First-principles data

supported Sn_4 cluster on bare AlN(101̄0), without surface reaction; HSE06+D3(BJ)//r²SCAN+rVV10 (remark: the same calculation in r2SCAN+rVV10 missed its lab check; the program warned about an electronic state); energy of the heaped or upright form less the flat-lying form 1.08 eV
o-hafnium(IV) oxide (Pca2₁, orthorhombic), C incorporated on the O sublattice neighboring Ta incorporated on the Hf sublattice (C_O–Ta_Hf), charge -1, at a 4-fold site of O, C1 symmetry, atom: the defect's C, with 1 Ta, 3 Hf and 4 O as neighbours; DFT-r2SCAN; highest local vibrational mode (LVM) frequency with only this atom allowed to move 899 cm-1; ν̃_E (intermediate-stiffness axis, all other atoms fixed) 662 cm-1; lowest vibrational wavenumber from the single-atom partial Hessian (all other atoms frozen) 605 cm-1
clean Mo(110) vs. amorphous SiO₂ with 4.1 OH/nm², initial uptake of bis(tert-butylimido)bis(dimethylamido)molybdenum after the inhibitor butylphosphonic acid (100 Pa; a layer with a one-molecule gap in each cell wherever it stays), gas-phase precursor at a pressure of 10 Pa; transition-state theory on r²SCAN+rVV10 (no better than guessing on published processes) (remark: this method missed its lab check on sticking probabilities; first steps on ideal surfaces, not a film's selectivity; one patch of a glass that a learned potential made; the slab has a lower form; this approach missed its lab check on selectivity; uptake on Mo(110) may be too low; uptake on SiO2 is rough); log10 of the uptake rate ratio of Mo(110) to SiO₂ at 150 °C -50.7; log10 of the uptake rate ratio of Mo(110) to SiO₂ at 250 °C -40.7; log10 of the uptake rate ratio of Mo(110) to SiO₂ at 350 °C -33.9
hcp cobalt metal, substitutional Fe impurity (Fe_Co); DFT-PBEsol (remark: the same calculation in RPBE missed its lab check); lowest principal value of the force dipole tensor (positive when it dilates the crystal) 0.8 eV; intermediate principal elastic dipole component (sign convention: positive = expansive) 0.8 eV; largest principal value of the elastic dipole tensor (positive for lattice expansion) 2.2 eV
the reaction MoO2Br2* → MoOBr2* + O* on Mo(110) precovered with 10.7 O per nm², 1.12 nm² cell; harmonic transition-state theory on r²SCAN+rVV10//rev-vdW-DF2 (remark: the same calculation in rev-vdW-DF2 missed its lab check on clean surfaces' barriers; the layer rearranges into a higher form than its reference, and a lower one may exist; it may split as it lands; the layer has a lower arrangement that the search missed; the saddle has no imaginary mode on a rigid slab; an earlier saddle may be higher; may be too fast, as any rise to the separated fragments isn't counted); log10(kf/s⁻¹) at 200 °C 4.9; log10(kf/s⁻¹) at 300 °C 6.2; log10(kf/s⁻¹) at 400 °C 7.1
ferroelectric lithium metatantalate (R3c, rhombohedral), Ti incorporated on the Li sublattice (Ti_Li); DFT-HSE06; nearest-neighbour Ti–O distance, charge state +3 1.89 angstrom; Ti off-site displacement, q = +3 0.13 angstrom; nearest-neighbour Ti–O distance, charge state +2 2.02 angstrom; Ti off-site displacement, q = +2 0.18 angstrom; nearest-neighbour Ti–O distance, charge state +1 2.08 angstrom; Ti off-site displacement, q = +1 0.24 angstrom
amorphous In-Ga-Zn oxide (In:Ga:Zn = 5:1:3), In atom (bonded to 6 O; 3.49 Å from the defect) at interstitial H (charge -1; as H on metal; nearest metals In at 1.9 Å, In at 2.1 Å, Ga at 2.2 Å, Zn at 3.0 Å and Zn at 3.1 Å); DFT-r2SCAN (remark: such values missed their lab check, which had only other elements; a learned potential made the glass; usually not the lowest form at this charge); ¹¹⁵In C_Q -126 MHz; EFG tensor asymmetry 0.85
alpha-quartz SiO2 (P3221), interstitial Fe, charge +2, spin 2, about C1 symmetry, nucleus: Si with 4 O at 1.58 to 1.67 Å, 2.85 Å from the atom with the most spin, mean of 2 alike; PBEsol on HSE06 geometries (remark: the isotropic part lacks core polarization); isotropic HFCC of ²⁹Si -0.62 MHz; ²⁹Si anisotropic hyperfine parameter b (with A∥ = a + 2b) -0.63 MHz
4H-carborundum (P6₃mc, hexagonal), Au incorporated on the Si sublattice (Au_Si), Si(h) site, total magnetization 2 μ_B (q = +1) and 3 μ_B (q = 0); HISS (remark: this method missed its lab check); (0/+) level relative to the valence band maximum 0.60 eV; (0/+) level's depth below the conduction band minimum 3.08 eV
Pt2Al3 (P-3m1), 0.2 at.% excess Al; RPBE + transition-state theory with r²SCAN vibrations (remark: the same calculation in r2SCAN missed its lab check on diffusion in compounds; a lower path may exist); Ea(Pt, ∥ c, 300 °C) for net transport, non-tracer 3.17 eV; base-10 logarithm of the net-transport diffusion coefficient of platinum along [001], as distinct from its tracer value, in cm²/s at 100 °C -44.5; base-10 logarithm of the net-transport diffusion coefficient of platinum along [001], as distinct from its tracer value, in cm²/s at 300 °C -29.5; base-10 logarithm of the net-transport diffusion coefficient of platinum along [001], as distinct from its tracer value, in cm²/s at 400 °C -25.4
gas-phase dissociation Fe(dmbd)(CO)2 → Fe(CO)2 + dmbd, dmbd: 2,3-dimethylbutadiene; r²SCAN-D4//ωB97X-D3(BJ) (remark: not checked against measurements; a ground state's spin is unsure); BDE at 0 K 2.67 eV
isolated Cr⁰–Cs⁰ atom pair, most stable electronic state found within the spin-unrestricted approach; scalar-relativistic MP2 (remark: unlike r2SCAN's); net number of unpaired spins at a separation of 1.6 Å 5